We ran r2SCAN+rVV10//rev-vdW-DF2 on H atom adsorbed on Mo(110) at a CH2CHCHCH2 precoverage of 1.8 nm⁻² (surface cell area 1.12 nm²) (remark: the same calculation in rev-vdW-DF2 missed its lab check on clean surfaces) and found that its E_form (ref. H2(g)) is -0.98 eV and its shift in adsorption energy vs. the clean surface (positive if weaker) is -0.17 eV.
When a self-trapped hole center in the peroxide configuration (q = +2) in a low-density (5.53 g/cm³) a-InGaZnO4 model (on atoms within a few Å of an O site at the top of the valence band, originally bonded to Ga at 1.95 Å, Zn at 1.97 Å, Zn at 2.04 Å, Zn at 2.08 Å, Fermi level at the conduction band minimum, against the perfect film) is calculated with hybrid DFT (HSE06) (remark: a learned potential made the glass; not checked against measurements, and a related check on crystals missed; one site in one model), the defect formation energy, q = +2 is 3.10 eV.
We ran r2SCAN+rVV10//rev-vdW-DF2 on CH2CH2OH on the (0001) surface of ruthenium (remark: the same calculation in rev-vdW-DF2 missed its lab check) and found that its E_f [CH4(g)/H2O(g)/H2(g) reference] is 1.17 eV.
We ran rev-vdW-DF2 on CH2C(O)CHCHCHCH on the (211) surface of iridium (remark: this method missed its lab check) and found that its E_f [CH4(g)/H2O(g)/H2(g) reference] is 4.25 eV.
When CCO on the (211) surface of rhodium is calculated with optB88-vdW//rev-vdW-DF2 (remark: the same calculation in rev-vdW-DF2 missed its lab check), the E_f [CH4(g)/H2O(g)/H2(g) reference] is 2.52 eV.